Computed values

Within hybrid DFT (HSE06), SrCu2SiO4 in I-42m, no. 121 is found to have a calculated band gap of 2.0 eV. Within hybrid DFT (HSE06), Sr7Ag24BeF48 in P1, no. 1 is found to have a calculated band gap of 0.6 eV. PdO2 in Pnnm, no. 58 was studied in hybrid DFT (HSE06), where its calculated band gap equals 2.3 eV. Within r2SCAN+rVV10, ScGaHfSe4 in P21/m is found to have a calculated band gap of 0.3 eV. Te4S5 in C2, no. 5 was studied in hybrid DFT (HSE06), where its calculated band gap equals 1.3 eV. Mg3CdB16 in Pm, no. 6 was studied in hybrid DFT (HSE06), where its calculated band gap equals 0.5 eV. Within DFT (r2SCAN), Sc4O5 in I4/m, no. 87 is found to have a calculated band gap of 0.0 eV. CsMgBi in Pnma, no. 62 was studied in hybrid DFT (HSE06), where its calculated band gap equals 0.6 eV.